{"compound": "CdSn₃O₄", "space_group": "Pm-3m", "method": "PW91", "electronic density of states near the Fermi level (within about 0.2 eV) [states/eV per atom]": 0.116}
{"compound": "AgCuAl2", "space_group": "P-6m2", "system": "-0.5% biaxial strain in the (0001) plane", "method": "GGA-PBEsol", "electronic density of states near the Fermi level (within about 0.2 eV) [states/eV per atom]": 0.244, "E_strain [meV atom⁻¹]": 0.475, "average in-plane stress (tensile positive) [GPa]": -1.127}
{"compound": "SnSi2Ge3", "space_group": "P3m1", "system": "+1% biaxial strain in the (0001) plane", "method": "r2SCAN+rVV10", "electronic density of states near the Fermi level (within about 0.2 eV) [states/eV per atom]": 0.021}
{"compound": "AlGaCdS₄", "system": "two-dimensional crystal", "method": "GGA-PBE", "electronic density of states near the Fermi level (within about 0.2 eV) [states/eV per atom]": 0.254}